Relaxed structures from a DFT study of N on Si's site at the Si core of the basal 30° Shockley partial in SiC (P63mc)

They can include metastable forms and reference structures, such as a clean host or a free molecule. Learned potentials proposed many of the starting structures, and made any amorphous part.

The defect in the perfect supercell (C448NSi447, charge -1), relaxed in r2SCAN:
896
Lattice="18.6574 -20.1532 -1.5388 18.6574 20.1532 1.5388 0 0 12.3107" pbc="T T T"
Si 17.789 -17.726 -0.028
C 17.78 -15.796 -0.03
Si 16.002 -15.142 -0.015
Si 21.309 -15.149 -0.005
C 15.997 -13.244 -0.008
C 21.317 -13.248 -0.008
Si 14.22 -12.606 -0.006
Si 19.543 -12.613 -0.008
Si 24.874 -12.602 -0.001
C 14.217 -10.708 -0.003
C 19.545 -10.712 -0.005
C 24.877 -10.706 -0.002
Si 10.661 -10.078 -0.001
Si 15.993 -10.084 -0.004
Si 21.321 -10.087 -0.003
Si 26.653 -10.08 -0.001
C 10.661 -8.19 0.001
C 15.993 -8.193 -0.002
C 21.323 -8.195 -0.002
C 26.654 -8.191 -0.001
Si 7.106 -7.555 0.004
Si 12.438 -7.56 0
Si 17.77 -7.563 -0.002
Si 23.1 -7.563 -0.002
Si 28.432 -7.557 -0.001
C 7.107 -5.662 0.006
C 12.438 -5.665 0.001
C 17.77 -5.667 -0.001
C 23.101 -5.667 -0.002
C 28.432 -5.663 -0.002
Si 5.327 -5.033 0.011
Si 10.66 -5.04 0.003
Si 15.993 -5.042 0
Si 21.324 -5.043 -0.002
Si 26.656 -5.041 -0.003
Si 31.991 -5.032 -0.002
C 10.662 -3.151 0.005
C 15.993 -3.153 0.001
C 21.324 -3.154 -0.002
C 26.656 -3.152 -0.004
C 5.33 -3.149 0.012
C 31.992 -3.145 -0.005
Si 3.545 -2.511 0.025
Si 8.882 -2.52 0.008
Si 14.215 -2.521 0.003
Si 19.547 -2.522 -0.001
Si 24.88 -2.521 -0.003
Si 30.217 -2.517 -0.005
C 3.551 -0.624 0.033
C 8.885 -0.625 0.008
C 14.216 -0.626 0.003
C 19.547 -0.627 0
C 24.879 -0.626 -0.003
C 30.218 -0.623 -0.007
Si 5.319 -0.006 0.02
Si 10.659 -0.002 0.006
Si 15.992 -0.002 0.002
Si 21.324 -0.003 -0.001
C 18.662 -18.285 1.539
Si 20.432 -17.658 1.539
C 20.434 -15.756 1.54
C 15.106 -15.745 1.527
Si 18.658 -15.147 1.521
C 13.328 -13.23 1.533
C 18.654 -13.247 1.527
C 23.986 -13.233 1.537
Si 16.882 -12.608 1.53
Si 22.207 -12.611 1.533
C 11.55 -10.703 1.537
C 16.881 -10.709 1.534
C 22.21 -10.711 1.534
Si 13.328 -10.082 1.536
Si 18.657 -10.086 1.534
Si 23.987 -10.084 1.537
C 7.996 -8.189 1.541
C 13.327 -8.192 1.538
C 18.658 -8.195 1.536
C 23.988 -8.194 1.537
C 29.321 -8.188 1.538
Si 9.772 -7.558 1.54
Si 15.104 -7.561 1.537
Si 20.435 -7.564 1.536
Si 25.766 -7.561 1.537
C 9.773 -5.664 1.542
C 15.104 -5.666 1.538
C 20.435 -5.668 1.537
C 25.766 -5.665 1.536
C 31.099 -5.659 1.537
Si 7.995 -5.039 1.545
Si 13.327 -5.041 1.54
Si 18.658 -5.043 1.538
Si 23.99 -5.043 1.536
Si 29.323 -5.038 1.536
C 7.998 -3.151 1.547
C 13.328 -3.152 1.542
C 18.658 -3.153 1.538
C 23.99 -3.153 1.536
C 29.324 -3.15 1.533
Si 11.549 -2.52 1.544
Si 16.881 -2.522 1.54
Si 22.213 -2.522 1.537
Si 27.548 -2.52 1.534
Si 32.897 -2.51 1.525
C 11.55 -0.625 1.544
C 16.881 -0.626 1.54
C 22.212 -0.627 1.537
C 27.548 -0.625 1.533
C 32.933 -0.619 1.5
Si 7.994 -0.003 1.548
Si 13.326 -0.002 1.542
Si 18.658 -0.002 1.539
Si 23.99 -0.002 1.536
Si 29.329 -0.001 1.529
Si 34.745 0.01 1.51
C 2.667 1.867 1.55
C 7.997 1.887 1.545
C 13.327 1.887 1.542
C 18.658 1.887 1.539
C 23.988 1.887 1.536
C 29.321 1.888 1.531
C 34.653 1.885 1.525
Si 4.432 2.503 1.546
Si 9.771 2.517 1.544
Si 15.103 2.519 1.541
Si 20.434 2.519 1.538
Si 25.766 2.518 1.534
Si 31.1 2.517 1.528
C 4.437 4.403 1.54
C 9.773 4.413 1.542
C 15.104 4.414 1.54
C 20.434 4.413 1.538
C 25.764 4.413 1.535
C 31.095 4.413 1.53
Si 7.993 5.034 1.542
Si 13.326 5.038 1.541
Si 18.657 5.039 1.54
Si 23.988 5.038 1.537
Si 29.32 5.036 1.532
C 7.996 6.924 1.54
C 13.327 6.927 1.54
C 18.657 6.927 1.541
C 23.987 6.926 1.538
C 29.318 6.925 1.535
Si 11.55 7.558 1.54
Si 16.881 7.56 1.541
Si 22.211 7.559 1.54
Si 27.542 7.557 1.537
C 11.551 9.453 1.539
C 16.881 9.454 1.541
C 22.211 9.453 1.541
C 27.541 9.452 1.539
Si 13.329 10.08 1.54
Si 18.658 10.081 1.542
Si 23.987 10.079 1.541
C 13.33 11.969 1.539
C 18.658 11.967 1.544
C 23.987 11.966 1.542
Si 15.108 12.606 1.541
Si 20.435 12.603 1.546
C 15.109 14.501 1.541
Si 16.953 17.695 1.536
Si 6.217 -2.519 1.552
C 6.225 -0.625 1.554
Si 2.639 -0.037 1.587
C 20.435 14.492 1.55
Si 18.663 15.129 1.555
C 18.676 17.006 1.578
C 0.995 -0.698 1.722
Si 17.774 -17.648 3.062
C 17.767 -15.747 3.066
Si 15.994 -15.122 3.066
Si 21.319 -15.127 3.075
C 15.991 -13.231 3.07
C 21.321 -13.235 3.074
Si 14.216 -12.6 3.072
Si 19.543 -12.609 3.068
Si 24.874 -12.602 3.077
C 14.215 -10.704 3.075
C 19.545 -10.71 3.071
C 24.876 -10.705 3.076
Si 10.661 -10.078 3.077
Si 15.993 -10.083 3.073
Si 21.322 -10.087 3.073
Si 26.653 -10.08 3.077
C 10.661 -8.19 3.079
C 15.993 -8.193 3.075
C 21.323 -8.195 3.075
C 26.655 -8.19 3.076
Si 7.107 -7.557 3.082
Si 12.438 -7.56 3.077
Si 17.77 -7.563 3.075
Si 23.1 -7.563 3.076
Si 28.432 -7.557 3.076
C 7.11 -5.665 3.084
C 12.439 -5.665 3.079
C 17.77 -5.667 3.076
C 23.101 -5.667 3.075
C 28.433 -5.663 3.075
Si 5.331 -5.037 3.086
Si 10.661 -5.04 3.081
Si 15.992 -5.042 3.077
Si 21.324 -5.043 3.076
Si 26.656 -5.041 3.075
Si 31.993 -5.031 3.073
C 5.337 -3.153 3.092
C 10.663 -3.152 3.083
C 15.993 -3.153 3.079
C 21.324 -3.154 3.076
C 26.656 -3.152 3.073
C 31.996 -3.143 3.066
Si 3.555 -2.51 3.089
Si 8.884 -2.52 3.086
Si 14.215 -2.521 3.08
Si 19.547 -2.522 3.077
Si 24.88 -2.521 3.074
Si 30.22 -2.517 3.068
C 3.601 -0.624 3.118
C 8.887 -0.625 3.088
C 14.215 -0.626 3.081
C 19.547 -0.627 3.078
C 24.879 -0.626 3.074
C 30.228 -0.623 3.061
C 35.56 -0.623 3.08
Si 0.05 -0.036 3.074
Si 5.345 -0.004 3.103
Si 10.661 -0.002 3.084
Si 15.992 -0.002 3.08
Si 21.324 -0.003 3.076
Si 26.658 -0.002 3.071
Si 32.019 -0.001 3.052
C 5.336 1.887 3.087
C 10.662 1.887 3.083
C 15.992 1.887 3.079
C 21.323 1.886 3.076
C 26.654 1.887 3.072
C 31.991 1.887 3.063
Si 7.106 2.517 3.084
Si 12.437 2.519 3.081
Si 17.769 2.519 3.078
Si 23.1 2.518 3.075
Si 28.432 2.518 3.069
Si 33.772 2.512 3.065
C 7.107 4.412 3.08
C 12.438 4.414 3.08
C 17.769 4.413 3.079
C 23.099 4.413 3.076
C 28.429 4.413 3.071
Si 5.325 5.028 3.078
Si 10.66 5.037 3.08
Si 15.992 5.039 3.079
Si 21.323 5.038 3.077
Si 26.654 5.037 3.074
Si 31.988 5.033 3.067
C 10.662 6.926 3.079
C 15.992 6.927 3.079
C 21.322 6.926 3.079
C 26.652 6.926 3.075
Si 8.883 7.555 3.079
Si 14.215 7.559 3.079
Si 19.546 7.56 3.079
Si 24.876 7.558 3.077
Si 30.209 7.555 3.073
C 8.885 9.451 3.077
C 14.216 9.454 3.079
C 19.546 9.453 3.081
C 24.876 9.452 3.079
Si 10.662 10.077 3.078
Si 15.993 10.081 3.08
Si 21.322 10.079 3.081
Si 26.652 10.076 3.079
C 15.994 11.968 3.079
C 21.323 11.965 3.083
Si 12.442 12.6 3.077
Si 17.771 12.603 3.083
Si 23.101 12.597 3.084
C 17.773 14.493 3.086
C 23.105 14.484 3.087
Si 16.008 15.138 3.072
Si 21.328 15.119 3.089
C 16.016 17.036 3.062
C 21.339 16.985 3.092
Si 19.571 17.682 3.126
C 18.653 -18.263 4.612
Si 20.43 -17.641 4.616
C 15.1 -15.738 4.603
C 20.431 -15.743 4.615
Si 18.654 -15.122 4.604
C 13.325 -13.227 4.61
C 18.656 -13.23 4.608
C 23.986 -13.231 4.616
Si 16.88 -12.6 4.609
Si 22.208 -12.604 4.613
C 11.549 -10.702 4.615
C 16.88 -10.704 4.612
C 22.21 -10.707 4.614
Si 13.326 -10.079 4.614
Si 18.657 -10.084 4.611
Si 23.987 -10.083 4.615
C 7.996 -8.189 4.62
C 13.327 -8.19 4.616
C 18.658 -8.194 4.614
C 23.989 -8.193 4.615
C 29.321 -8.188 4.616
Si 9.772 -7.558 4.618
Si 15.104 -7.561 4.615
Si 20.435 -7.564 4.614
Si 25.766 -7.56 4.615
C 9.774 -5.664 4.621
C 15.104 -5.665 4.616
C 20.436 -5.667 4.615
C 25.767 -5.665 4.614
C 31.101 -5.659 4.613
Si 7.996 -5.039 4.623
Si 13.326 -5.041 4.618
Si 18.659 -5.043 4.615
Si 23.99 -5.042 4.614
Si 29.324 -5.037 4.612
C 7.999 -3.152 4.627
C 13.327 -3.152 4.62
C 18.659 -3.153 4.616
C 23.99 -3.153 4.613
C 29.325 -3.149 4.608
Si 6.22 -2.518 4.629
Si 11.549 -2.52 4.622
Si 16.881 -2.522 4.617
Si 22.213 -2.522 4.614
Si 27.548 -2.52 4.61
Si 32.882 -2.516 4.61
C 6.236 -0.625 4.642
C 11.55 -0.625 4.624
C 16.881 -0.626 4.618
C 22.213 -0.627 4.615
C 27.549 -0.625 4.607
C 32.88 -0.623 4.604
Si 2.667 -0.014 4.633
Si 8.001 -0.002 4.632
Si 13.326 -0.002 4.621
Si 18.658 -0.002 4.617
Si 23.99 -0.002 4.613
Si 29.331 -0.001 4.602
Si 34.664 -0.003 4.602
C 2.667 1.881 4.624
C 7.998 1.888 4.624
C 13.327 1.887 4.62
C 18.658 1.887 4.617
C 23.988 1.887 4.613
C 29.321 1.887 4.606
C 34.65 1.887 4.605
Si 4.439 2.511 4.622
Si 9.772 2.518 4.622
Si 15.103 2.519 4.619
Si 20.435 2.518 4.616
Si 25.766 2.518 4.611
Si 31.1 2.516 4.602
C 4.441 4.409 4.619
C 9.773 4.413 4.62
C 15.104 4.414 4.618
C 20.434 4.413 4.616
C 25.764 4.413 4.612
C 31.096 4.412 4.605
Si 7.993 5.035 4.619
Si 13.326 5.038 4.619
Si 18.657 5.039 4.617
Si 23.988 5.038 4.614
Si 29.32 5.036 4.609
C 7.995 6.925 4.618
C 13.327 6.927 4.618
C 18.657 6.927 4.618
C 23.987 6.926 4.616
C 29.318 6.925 4.612
Si 11.55 7.558 4.618
Si 16.88 7.56 4.618
Si 22.211 7.559 4.618
Si 27.542 7.557 4.614
C 11.551 9.453 4.617
C 16.881 9.454 4.619
C 22.211 9.452 4.62
C 27.541 9.451 4.617
Si 13.329 10.08 4.617
Si 18.658 10.08 4.62
Si 23.987 10.077 4.62
C 13.33 11.969 4.616
C 18.658 11.966 4.622
C 23.989 11.963 4.622
Si 15.109 12.606 4.616
Si 20.435 12.6 4.623
C 15.112 14.503 4.612
C 20.436 14.488 4.626
Si 18.659 15.12 4.63
C 18.655 16.986 4.639
Si 16.899 17.643 4.618
C 0.889 -0.622 4.673
Si 17.762 -17.627 6.136
C 17.762 -15.733 6.141
Si 15.988 -15.114 6.142
C 15.989 -13.225 6.147
Si 14.213 -12.597 6.149
Si 19.544 -12.602 6.149
C 31.986 -3.148 6.149
Si 30.212 -2.518 6.149
C 30.208 -0.624 6.145
Si 26.659 -0.002 6.148
Si 31.986 0 6.139
C 26.654 1.887 6.149
C 31.981 1.889 6.142
Si 28.432 2.517 6.146
Si 33.76 2.519 6.138
C 28.429 4.413 6.148
Si 31.983 5.036 6.145
Si 21.318 -15.123 6.154
C 21.32 -13.232 6.153
Si 24.873 -12.601 6.156
C 14.214 -10.701 6.152
C 19.545 -10.706 6.151
C 24.876 -10.705 6.155
Si 10.66 -10.078 6.155
Si 15.992 -10.081 6.151
Si 21.322 -10.085 6.153
Si 26.653 -10.08 6.155
C 10.661 -8.189 6.157
C 15.992 -8.191 6.153
C 21.324 -8.194 6.153
C 26.655 -8.19 6.154
Si 7.106 -7.556 6.159
Si 12.438 -7.559 6.155
Si 17.77 -7.562 6.153
Si 23.1 -7.562 6.154
Si 28.433 -7.557 6.154
C 7.107 -5.663 6.162
C 12.438 -5.664 6.157
C 17.77 -5.666 6.154
C 23.101 -5.666 6.153
C 28.434 -5.662 6.152
Si 5.328 -5.036 6.163
Si 10.66 -5.039 6.16
Si 15.993 -5.042 6.155
Si 21.324 -5.043 6.153
Si 26.657 -5.04 6.152
Si 31.989 -5.035 6.153
C 10.662 -3.151 6.162
C 15.993 -3.153 6.157
C 21.324 -3.153 6.153
C 26.657 -3.151 6.15
C 5.33 -3.15 6.168
Si 3.549 -2.516 6.169
Si 8.882 -2.519 6.166
Si 14.215 -2.521 6.158
Si 19.547 -2.522 6.155
Si 24.88 -2.521 6.152
C 3.555 -0.624 6.184
C 8.886 -0.625 6.172
C 14.216 -0.626 6.159
C 19.547 -0.627 6.155
C 24.88 -0.626 6.151
C 35.535 -0.621 6.15
Si 0.001 -0.001 6.175
Si 5.327 -0.004 6.173
Si 10.66 -0.002 6.165
Si 15.992 -0.002 6.157
Si 21.324 -0.003 6.154
C 5.33 1.886 6.164
C 10.661 1.887 6.162
C 15.992 1.887 6.157
C 21.323 1.886 6.154
Si 7.104 2.515 6.162
Si 12.437 2.518 6.16
Si 17.769 2.519 6.156
Si 23.1 2.518 6.153
C 7.106 4.412 6.159
C 12.438 4.414 6.158
C 17.769 4.414 6.156
C 23.099 4.413 6.154
Si 5.327 5.031 6.157
Si 10.659 5.037 6.159
Si 15.992 5.039 6.157
Si 21.323 5.038 6.155
Si 26.654 5.037 6.151
C 10.661 6.926 6.157
C 15.992 6.927 6.157
C 21.322 6.926 6.157
C 26.653 6.926 6.153
Si 8.883 7.555 6.157
Si 14.215 7.559 6.157
Si 19.546 7.56 6.157
Si 24.876 7.558 6.155
Si 30.207 7.556 6.151
C 8.885 9.451 6.155
C 14.216 9.454 6.157
C 19.545 9.453 6.159
C 24.876 9.452 6.158
Si 10.662 10.077 6.156
Si 15.992 10.081 6.157
Si 21.322 10.079 6.159
Si 26.652 10.076 6.157
C 15.992 11.968 6.157
C 21.323 11.964 6.162
Si 12.442 12.6 6.154
Si 17.77 12.6 6.162
Si 23.099 12.599 6.161
C 17.77 14.487 6.168
C 23.1 14.49 6.164
Si 15.999 15.122 6.158
Si 21.322 15.121 6.163
C 15.996 17.006 6.155
C 21.324 17.004 6.168
Si 19.545 17.645 6.166
C 18.644 -18.248 7.665
Si 20.422 -17.64 7.693
C 15.096 -15.733 7.678
C 20.428 -15.745 7.69
Si 18.651 -15.122 7.684
C 13.323 -13.225 7.688
C 18.655 -13.23 7.686
C 23.985 -13.233 7.695
Si 16.879 -12.6 7.687
Si 22.206 -12.609 7.695
C 11.548 -10.701 7.693
C 16.88 -10.704 7.69
C 22.21 -10.71 7.693
Si 13.326 -10.079 7.692
Si 18.657 -10.084 7.691
Si 23.987 -10.084 7.693
C 7.995 -8.188 7.698
C 13.327 -8.19 7.694
C 18.658 -8.193 7.692
C 23.988 -8.193 7.693
C 29.321 -8.188 7.694
Si 9.771 -7.557 7.696
Si 15.104 -7.561 7.693
Si 20.435 -7.563 7.692
Si 25.766 -7.56 7.693
C 9.771 -5.662 7.698
C 15.104 -5.665 7.694
C 20.436 -5.667 7.692
C 25.767 -5.665 7.691
C 31.099 -5.66 7.694
Si 7.992 -5.037 7.701
Si 13.327 -5.041 7.696
Si 18.659 -5.043 7.693
Si 23.99 -5.042 7.692
Si 29.323 -5.038 7.692
C 13.328 -3.152 7.697
C 18.659 -3.153 7.694
C 23.99 -3.153 7.691
C 7.992 -3.149 7.704
C 29.322 -3.149 7.69
Si 6.209 -2.518 7.709
Si 11.549 -2.52 7.7
Si 16.881 -2.522 7.695
Si 22.213 -2.522 7.692
Si 27.546 -2.52 7.69
Si 32.876 -2.515 7.689
C 0.879 -0.618 7.72
C 6.203 -0.624 7.721
C 11.552 -0.625 7.702
C 16.882 -0.626 7.696
C 22.213 -0.627 7.692
C 27.543 -0.625 7.688
C 32.865 -0.621 7.679
Si 2.65 -0.001 7.717
Si 7.985 -0.003 7.71
Si 13.327 -0.002 7.699
Si 18.658 -0.002 7.695
Si 23.991 -0.003 7.691
Si 29.321 -0.001 7.685
Si 34.641 0.005 7.674
C 2.661 1.887 7.7
C 7.992 1.886 7.703
C 13.327 1.887 7.698
C 18.658 1.887 7.695
C 23.989 1.886 7.691
C 29.316 1.888 7.684
C 34.64 1.895 7.676
Si 4.435 2.513 7.701
Si 9.769 2.517 7.7
Si 15.103 2.519 7.696
Si 20.435 2.519 7.693
Si 25.766 2.518 7.689
Si 31.093 2.519 7.681
C 4.439 4.41 7.697
C 9.771 4.412 7.698
C 15.104 4.414 7.696
C 20.434 4.413 7.694
C 25.765 4.413 7.69
C 31.092 4.415 7.683
Si 7.992 5.034 7.698
Si 13.326 5.038 7.697
Si 18.657 5.039 7.695
Si 23.988 5.038 7.692
Si 29.318 5.037 7.687
C 7.995 6.924 7.696
C 13.327 6.927 7.696
C 18.657 6.927 7.696
C 23.987 6.926 7.694
C 29.317 6.926 7.69
Si 11.549 7.558 7.696
Si 16.88 7.561 7.696
Si 22.211 7.559 7.696
Si 27.541 7.557 7.692
C 11.551 9.453 7.695
C 16.88 9.455 7.697
C 22.21 9.453 7.698
C 27.541 9.452 7.695
Si 13.328 10.079 7.695
Si 18.658 10.081 7.699
Si 23.987 10.078 7.697
C 13.328 11.967 7.695
C 18.658 11.967 7.702
C 23.987 11.965 7.7
Si 15.106 12.601 7.696
Si 20.434 12.601 7.7
C 15.106 14.493 7.696
C 20.434 14.493 7.704
Si 18.658 15.123 7.705
C 18.658 17.005 7.712
Si 16.884 17.639 7.695
Si 17.748 -17.649 9.197
C 17.759 -15.744 9.216
Si 15.989 -15.12 9.22
Si 21.308 -15.145 9.238
C 15.989 -13.229 9.225
C 21.317 -13.246 9.235
Si 14.214 -12.598 9.227
Si 19.543 -12.608 9.228
Si 24.874 -12.602 9.234
C 14.214 -10.703 9.23
C 19.545 -10.709 9.229
C 24.877 -10.706 9.232
Si 10.661 -10.078 9.233
Si 15.992 -10.083 9.23
Si 21.322 -10.086 9.231
Si 26.653 -10.08 9.233
C 10.661 -8.189 9.235
C 15.993 -8.192 9.232
C 21.323 -8.195 9.231
C 26.654 -8.191 9.232
Si 7.105 -7.554 9.237
Si 12.438 -7.559 9.233
Si 17.77 -7.563 9.231
Si 23.1 -7.563 9.231
Si 28.432 -7.557 9.232
C 7.103 -5.66 9.24
C 12.438 -5.664 9.235
C 17.77 -5.667 9.232
C 23.101 -5.667 9.231
C 28.433 -5.663 9.231
Si 5.323 -5.031 9.243
Si 10.66 -5.039 9.237
Si 15.993 -5.042 9.233
Si 21.324 -5.043 9.231
Si 26.656 -5.04 9.23
Si 31.99 -5.032 9.234
C 10.661 -3.151 9.239
C 15.993 -3.153 9.234
C 21.324 -3.153 9.231
C 26.656 -3.151 9.229
C 5.319 -3.144 9.248
C 31.99 -3.145 9.231
Si 8.881 -2.519 9.242
Si 14.216 -2.521 9.236
Si 19.547 -2.522 9.232
Si 24.88 -2.521 9.23
Si 30.214 -2.517 9.229
C 8.883 -0.625 9.244
C 14.217 -0.626 9.237
C 19.547 -0.627 9.233
C 24.878 -0.626 9.23
C 30.207 -0.623 9.224
C 35.518 -0.613 9.202
Si 10.659 -0.002 9.24
Si 15.993 -0.002 9.235
Si 21.325 -0.003 9.232
Si 26.657 -0.002 9.228
Si 31.985 0.001 9.22
Si 37.281 0.027 9.235
C 5.321 1.885 9.244
C 10.661 1.887 9.238
C 15.993 1.887 9.235
C 21.323 1.886 9.232
C 26.653 1.887 9.228
C 31.976 1.891 9.218
Si 7.099 2.513 9.241
Si 12.437 2.518 9.237
Si 17.769 2.519 9.234
Si 23.101 2.518 9.23
Si 28.431 2.518 9.226
Si 33.75 2.527 9.211
C 7.103 4.41 9.237
C 12.438 4.414 9.236
C 17.769 4.414 9.234
C 23.099 4.413 9.231
C 28.429 4.413 9.227
Si 5.323 5.03 9.237
Si 10.659 5.036 9.236
Si 15.992 5.039 9.235
Si 21.323 5.038 9.233
Si 26.653 5.037 9.229
Si 31.981 5.039 9.222
C 10.661 6.926 9.235
C 15.992 6.928 9.235
C 21.322 6.926 9.234
C 26.652 6.926 9.231
Si 8.883 7.555 9.234
Si 14.215 7.56 9.235
Si 19.546 7.56 9.235
Si 24.876 7.559 9.233
Si 30.206 7.557 9.229
C 8.885 9.451 9.233
C 14.216 9.455 9.234
C 19.546 9.454 9.237
C 24.875 9.453 9.236
Si 10.662 10.077 9.233
Si 15.993 10.082 9.236
Si 21.322 10.081 9.237
Si 26.652 10.077 9.235
C 15.994 11.971 9.237
C 21.322 11.968 9.24
Si 12.441 12.599 9.233
Si 17.772 12.606 9.241
Si 23.098 12.601 9.239
C 17.772 14.5 9.247
C 23.097 14.494 9.242
Si 15.995 15.123 9.237
Si 21.319 15.123 9.243
C 15.991 17.006 9.233
C 21.318 17.007 9.248
Si 3.532 -2.51 9.256
C 3.497 -0.62 9.283
Si 5.298 -0.004 9.263
Si 19.54 17.646 9.253
C 18.6 -18.446 10.678
Si 34.658 0.027 10.735
C 34.626 1.906 10.741
Si 20.401 -17.728 10.78
C 20.404 -15.797 10.77
C 15.101 -15.743 10.76
Si 18.649 -15.14 10.756
C 13.326 -13.229 10.766
C 18.655 -13.243 10.764
C 23.986 -13.234 10.772
Si 16.881 -12.607 10.765
Si 22.207 -12.61 10.77
C 11.55 -10.702 10.771
C 16.88 -10.709 10.768
C 22.21 -10.711 10.769
Si 13.327 -10.081 10.77
Si 18.657 -10.086 10.768
Si 23.987 -10.084 10.771
C 7.995 -8.188 10.775
C 13.327 -8.191 10.772
C 18.658 -8.195 10.77
C 23.988 -8.194 10.77
C 29.321 -8.188 10.771
Si 9.771 -7.557 10.774
Si 15.104 -7.561 10.771
Si 20.435 -7.564 10.77
Si 25.766 -7.561 10.77
C 9.772 -5.663 10.775
C 15.104 -5.666 10.772
C 20.435 -5.667 10.77
C 25.766 -5.665 10.769
C 31.099 -5.66 10.771
Si 7.993 -5.037 10.778
Si 13.326 -5.041 10.773
Si 18.658 -5.043 10.771
Si 23.99 -5.042 10.77
Si 29.323 -5.037 10.77
C 13.327 -3.152 10.775
C 18.659 -3.153 10.771
C 23.99 -3.153 10.769
C 7.994 -3.149 10.78
C 29.323 -3.149 10.768
Si 6.212 -2.517 10.786
Si 11.549 -2.52 10.777
Si 16.881 -2.522 10.773
Si 22.213 -2.522 10.77
Si 27.547 -2.52 10.768
Si 32.886 -2.507 10.77
C 6.213 -0.625 10.788
C 11.551 -0.625 10.778
C 16.882 -0.626 10.774
C 22.213 -0.627 10.77
C 27.545 -0.625 10.768
C 32.876 -0.617 10.756
Si 7.988 -0.003 10.782
Si 13.326 -0.002 10.776
Si 18.658 -0.002 10.772
Si 23.99 -0.002 10.769
Si 29.325 -0.001 10.766
C 2.655 1.883 10.777
C 7.993 1.886 10.779
C 13.327 1.887 10.775
C 18.658 1.887 10.772
C 23.988 1.887 10.769
C 29.318 1.888 10.764
Si 4.431 2.509 10.785
Si 9.769 2.517 10.777
Si 15.103 2.519 10.774
Si 20.435 2.519 10.771
Si 25.766 2.518 10.767
Si 31.097 2.519 10.761
C 4.435 4.405 10.776
C 9.771 4.412 10.775
C 15.104 4.414 10.774
C 20.434 4.413 10.772
C 25.764 4.413 10.768
C 31.094 4.414 10.763
Si 7.992 5.033 10.775
Si 13.326 5.038 10.774
Si 18.657 5.039 10.773
Si 23.988 5.038 10.77
Si 29.319 5.037 10.765
C 7.995 6.923 10.773
C 13.327 6.927 10.774
C 18.657 6.927 10.774
C 23.987 6.926 10.772
C 29.317 6.926 10.768
Si 11.55 7.558 10.773
Si 16.881 7.561 10.774
Si 22.211 7.559 10.773
Si 27.541 7.557 10.77
C 11.551 9.453 10.772
C 16.881 9.455 10.774
C 22.21 9.454 10.775
C 27.541 9.452 10.773
Si 13.329 10.08 10.773
Si 18.658 10.082 10.776
Si 23.986 10.08 10.775
C 13.33 11.969 10.773
C 18.658 11.969 10.778
C 23.986 11.969 10.778
Si 15.108 12.606 10.777
Si 20.433 12.606 10.78
C 15.109 14.502 10.78
C 20.432 14.501 10.783
Si 18.659 15.139 10.789
C 18.658 17.032 10.802
Si 16.879 17.652 10.768
C 0.725 -0.508 10.87
Si 2.595 0.008 10.851
N 36.99 0.236 11.758
C 35.694 -0.508 12.215
Si 26.657 -0.002 12.306
Si 32.003 0.002 12.296
C 5.329 1.884 12.319
C 10.661 1.887 12.315
C 15.992 1.887 12.312
C 21.323 1.886 12.31
C 26.654 1.887 12.306
C 31.985 1.89 12.299
Si 7.101 2.514 12.318
Si 12.437 2.518 12.314
Si 17.769 2.519 12.311
Si 23.1 2.518 12.308
Si 28.432 2.518 12.304
Si 33.764 2.515 12.293
C 7.105 4.411 12.314
C 12.438 4.414 12.313
C 17.769 4.414 12.312
C 23.099 4.413 12.309
C 28.429 4.413 12.305
Si 5.324 5.028 12.314
Si 10.66 5.037 12.313
Si 15.992 5.039 12.312
Si 21.323 5.038 12.31
Si 26.654 5.037 12.307
Si 31.985 5.034 12.302
C 10.662 6.926 12.312
C 15.992 6.927 12.312
C 21.322 6.926 12.312
C 26.652 6.926 12.309
Si 8.883 7.555 12.312
Si 14.216 7.56 12.312
Si 19.546 7.56 12.313
Si 24.876 7.558 12.31
Si 30.208 7.556 12.307
C 8.885 9.451 12.31
C 14.217 9.455 12.312
C 19.546 9.454 12.314
C 24.876 9.453 12.312
Si 10.662 10.077 12.311
Si 15.994 10.082 12.313
Si 21.322 10.081 12.314
Si 26.652 10.077 12.312
C 15.994 11.97 12.314
C 21.321 11.968 12.316
Si 12.441 12.6 12.311
Si 17.771 12.607 12.317
Si 23.094 12.605 12.317
C 17.773 14.5 12.323
C 23.09 14.502 12.32
Si 16.003 15.139 12.32
Si 21.308 15.138 12.325
C 16.01 17.034 12.324
C 21.297 17.036 12.332
Si 19.506 17.695 12.378
